DFT results

| Crystal | Space group | Theory | Result |
|---|---|---|---|
| Ca3Au4P2 | C2/m | DFT-r2SCAN | nearest-neighbour Au–P distance 2.44 Å; nearest-neighbour Ca–Au distance 3.09 Å; nearest-neighbour Ca–P distance 3.09 Å |
| RbTlCdSe2 | C2/m | r2SCAN+rVV10 | nearest-neighbour Cd–Se distance 2.66 Å; nearest-neighbour Tl–Se distance 2.97 Å; nearest-neighbour Rb–Se distance 3.44 Å |
| ScAgZn11 | C2/m | DFT-r2SCAN | nearest-neighbour Zn–Zn distance 2.52 Å; nearest-neighbour Ag–Zn distance 2.56 Å; nearest-neighbour Sc–Zn distance 3.08 Å |
| AuLa2P3Pt4 | P-4m2 | DFT-r2SCAN | nearest-neighbour Pt–P distance 2.29 Å; nearest-neighbour Pt–Au distance 2.67 Å; nearest-neighbour La–Pt distance 3.18 Å |
| Hf2Ni9Sc | R-3m | DFT-r2SCAN | nearest-neighbour Ni–Ni distance 2.36 Å; nearest-neighbour Hf–Ni distance 2.70 Å; nearest-neighbour Sc–Ni distance 2.76 Å |
| NpPdRbSe3 | P21/m | r2SCAN+rVV10 | nearest-neighbour Pd–Se distance 2.47 Å; nearest-neighbour Np–Se distance 2.80 Å; nearest-neighbour Rb–Se distance 3.47 Å |
| RbMgCdF6 | C2/m | DFT-r2SCAN | nearest-neighbour Mg–F distance 1.92 Å; nearest-neighbour F–F distance 2.03 Å; nearest-neighbour Cd–F distance 2.15 Å; nearest-neighbour Rb–F distance 2.74 Å |
| AgBa2NZn | P21/m | r2SCAN+rVV10 | nearest-neighbour Zn–N distance 1.93 Å; nearest-neighbour Ag–Zn distance 2.58 Å; nearest-neighbour Ba–N distance 2.63 Å |